crystal & symmetry & theory & V/N [Å³/atom] \\
\hline
monoclinic Ti4NbC4 & C2/m & DFT (r2SCAN) & 12 \\
monoclinic Cu2Ga2TeS3 & C2 & DFT (r2SCAN) & 21 \\